Calculated properties

formula	symmetry	system	theory	remark	result
ScTaO4	C2/m	(001) surface, 6.5 Å film	DFT-PBEsol	-	mean distance to the nearest neighbour 1.925 Å; distance between the film's outermost nuclei 4.819 Å; shortest distance between two atoms 1.821 Å
CdCl2-type nickel diiodide	R-3m	freestanding sheet, 1-layer	DFT (LDA)	not the ground state	net moment 0.67 μB per atom